## Mg3Ni3MnO8 (No. 166)
r2SCAN+U results
E(lowest collinear) − E(spin spiral): 0.2 meV per magnetic atom

## Ca2TaMoO6 (P21/c)
r2SCAN+U results
E(lowest collinear) − E(spin spiral): 0.9 meV per magnetic atom
twist rate of the spin spiral: 213 ° per nm
pitch length of the magnetic spiral: 17 Å
angular deviation δθ from collinearity for the nearest twisted spin pair in the magnetic spiral: 60 deg